[Boltzmann equation in r2SCAN] chernovite-(Y) (YAsO4): r2SCAN BTE coherent share of κ_lat at room temperature = 3.33 %, highest-to-lowest directional ratio of lattice thermal conductivity κl at room temperature obtained by solving the BTE with r2SCAN force constants = 1.62, lattice thermal conductivity along the least conductive direction at room temperature (BTE, r2SCAN) = 11.11 W/(m·K), r2SCAN BTE mode-averaged phonon linewidth normalized by frequency at room temperature = 1.23 %, isotropic average of the lattice thermal conductivity tensor at room temperature (Boltzmann transport, r2SCAN meta-GGA) = 13.40 W/(m·K)
[Boltzmann equation in r2SCAN+rVV10] chalcopyrite CuInTe2: r2SCAN BTE coherent share of κ_lat at room temperature = 1.80 %, highest-to-lowest directional ratio of lattice thermal conductivity κl at room temperature obtained by solving the BTE with r2SCAN force constants = 1.02, lattice thermal conductivity along the least conductive direction at room temperature (BTE, r2SCAN) = 8.03 W/(m·K), r2SCAN BTE mode-averaged phonon linewidth normalized by frequency at room temperature = 1.42 %, direction-averaged lattice thermal conductivity κL at room temperature from dispersion-corrected r2SCAN = 8.15 W/(m·K); vs observed: thermal conductivity = 4.9 W/(m K) (chalcopyrite, 300 K)
[Boltzmann equation in r2SCAN] ScAlO3 perovskite [Pnma, #62]: r2SCAN BTE coherent share of κ_lat at room temperature = 5.52 %, highest-to-lowest directional ratio of lattice thermal conductivity κl at room temperature obtained by solving the BTE with r2SCAN force constants = 1.16, lattice thermal conductivity along the least conductive direction at room temperature (BTE, r2SCAN) = 10.87 W/(m·K), r2SCAN average phonon linewidth-to-frequency ratio at room temperature = 1.2 %, isotropic average of the lattice thermal conductivity tensor at room temperature (Boltzmann transport, r2SCAN meta-GGA) = 11.74 W/(m·K)
[Boltzmann equation in r2SCAN] olivine-type NaGdGeO4: r2SCAN BTE coherent share of κ_lat at room temperature = 7.66 %, r2SCAN BTE mode-averaged phonon linewidth normalized by frequency at room temperature = 2.28 %
[Boltzmann equation in r2SCAN+rVV10] Li2MgH4 [Pbam, #55]: r2SCAN BTE coherent share of κ_lat at room temperature = 7.15 %, highest-to-lowest directional ratio of lattice thermal conductivity κl at room temperature obtained by solving the BTE with r2SCAN force constants = 1.81, lattice thermal conductivity along the least conductive direction at room temperature (BTE, r2SCAN) = 5.23 W/(m·K), r2SCAN BTE mode-averaged phonon linewidth normalized by frequency at room temperature = 5.08 %, direction-averaged lattice thermal conductivity κL at room temperature from dispersion-corrected r2SCAN = 6.81 W/(m·K)
[Boltzmann equation in r2SCAN] Al4GeO8 [C2/m, #12]: r2SCAN BTE coherent share of κ_lat at room temperature = 1.81 %, highest-to-lowest directional ratio of lattice thermal conductivity κl at room temperature obtained by solving the BTE with r2SCAN force constants = 2.54, lattice thermal conductivity along the least conductive direction at room temperature (BTE, r2SCAN) = 16.27 W/(m·K), r2SCAN BTE mode-averaged phonon linewidth normalized by frequency at room temperature = 0.83 %, isotropic average of the lattice thermal conductivity tensor at room temperature (Boltzmann transport, r2SCAN meta-GGA) = 26.93 W/(m·K), mean phonon thermal conductivity κph at room temperature and 20 nm grain size calculated with the r2SCAN functional = 9.46 W/(m·K)
[Boltzmann equation in r2SCAN] HgZn2S3 [Cc, #9]: r2SCAN BTE coherent share of κ_lat at room temperature = 6.35 %, highest-to-lowest directional ratio of lattice thermal conductivity κl at room temperature obtained by solving the BTE with r2SCAN force constants = 1.49, lattice thermal conductivity along the least conductive direction at room temperature (BTE, r2SCAN) = 1.67 W/(m·K), r2SCAN BTE mode-averaged phonon linewidth normalized by frequency at room temperature = 2.13 %, lattice thermal conductivity (κxx + κyy + κzz)/3 at room temperature in r2SCAN = 2.11 W/(m·K)
[Boltzmann equation in r2SCAN] pyrite-type MgSe2: r2SCAN BTE coherent share of κ_lat at room temperature = 2.38 %, highest-to-lowest directional ratio of lattice thermal conductivity κl at room temperature obtained by solving the BTE with r2SCAN force constants = 1.00, lattice thermal conductivity along the least conductive direction at room temperature (BTE, r2SCAN) = 6.42 W/(m·K), r2SCAN BTE mode-averaged phonon linewidth normalized by frequency at room temperature = 1.27 %, isotropic average of the lattice thermal conductivity tensor at room temperature (Boltzmann transport, r2SCAN meta-GGA) = 6.42 W/(m·K)
[Boltzmann equation in r2SCAN] TmGaO3 [P63cm]: r2SCAN BTE coherent share of κ_lat at room temperature = 3.93 %, highest-to-lowest directional ratio of lattice thermal conductivity κl at room temperature obtained by solving the BTE with r2SCAN force constants = 1.22, lattice thermal conductivity along the least conductive direction at room temperature (BTE, r2SCAN) = 14.63 W/(m·K), r2SCAN BTE mode-averaged phonon linewidth normalized by frequency at room temperature = 1.92 %, isotropic average of the lattice thermal conductivity tensor at room temperature (Boltzmann transport, r2SCAN meta-GGA) = 15.72 W/(m·K), mean phonon thermal conductivity κph at room temperature and 20 nm grain size calculated with the r2SCAN functional = 3.74 W/(m·K)
[Boltzmann equation in r2SCAN] AgCuCdSiSe4 [I-4]: r2SCAN BTE coherent share of κ_lat at room temperature = 9.58 %, highest-to-lowest directional ratio of lattice thermal conductivity κl at room temperature obtained by solving the BTE with r2SCAN force constants = 1.24, lattice thermal conductivity along the least conductive direction at room temperature (BTE, r2SCAN) = 1.01 W/(m·K), r2SCAN BTE mode-averaged phonon linewidth normalized by frequency at room temperature = 4.28 %, lattice thermal conductivity (κxx + κyy + κzz)/3 at room temperature in r2SCAN = 1.17 W/(m·K)
[Boltzmann equation in r2SCAN] alpha-Ge3N4: r2SCAN BTE coherent share of κ_lat at room temperature = 0.87 %, highest-to-lowest directional ratio of lattice thermal conductivity κl at room temperature obtained by solving the BTE with r2SCAN force constants = 1.53, lattice thermal conductivity along the least conductive direction at room temperature (BTE, r2SCAN) = 38.62 W/(m·K), r2SCAN BTE mode-averaged phonon linewidth normalized by frequency at room temperature = 0.21 %, lattice thermal conductivity (κxx + κyy + κzz)/3 at room temperature in r2SCAN = 45.5 W/(m·K)
[Boltzmann equation in r2SCAN+rVV10] Mg3ZnTe4 [P-43m, #215]: r2SCAN BTE coherent share of κ_lat at room temperature = 1.48 %, highest-to-lowest directional ratio of lattice thermal conductivity κl at room temperature obtained by solving the BTE with r2SCAN force constants = 1.00, lattice thermal conductivity along the least conductive direction at room temperature (BTE, r2SCAN) = 11.02 W/(m·K), r2SCAN BTE mode-averaged phonon linewidth normalized by frequency at room temperature = 0.98 %, isotropic average of the lattice thermal conductivity tensor at room temperature (Boltzmann transport, r2SCAN meta-GGA) = 11.02 W/(m·K)